First-principles data

* Nb_Pt defect in a free-standing 1T-PtSe2 monolayer: HSE06 (remark: such sites, shapes and spins missed their lab check) nearest-neighbor distance of the Nb atom (to Se) in the -1 charge state 2.45 Å, Bader charge on Nb (q = -1) 1.66 e